First-principles data

Calculations on the (100) surface of Ba4Zr3TiO12 (P4/mmm) (ending in Zr3TiO8 over Ba4O4, from the bulk band edges) with HSE06 yield an E_vac − E_VBM of 6.66 eV.
With HSE06, we obtain for a (101) slab of ordered GeTe0.2Se0.8 (C2/m) (top layer Ge5TeSe4, then Ge5TeSe4, from the bulk band edges) an E_vac − E_VBM of 4.02 eV.